## Ca$_{2}$Cu$_{2}$Ga in Immm
DFT-r2SCAN results
shear modulus μ: 29 GPa
Young's modulus E: 74 GPa

## BeAl$_{2}$S$_{4}$(001) in I$\bar{4}$2m
DFT-r2SCAN results
surface energy γ: 0.7 J m⁻²

## Rb$_{2}$OsO$_{2}$F$_{4}$ in I4/mmm
rev-vdW-DF2 results
ΔE$_{f}$: -2.1 eV atom⁻¹

## Hg$_{4}$ZnSe$_{5}$ in R3m
DFT-r2SCAN results
V/N: 28 A^3/atom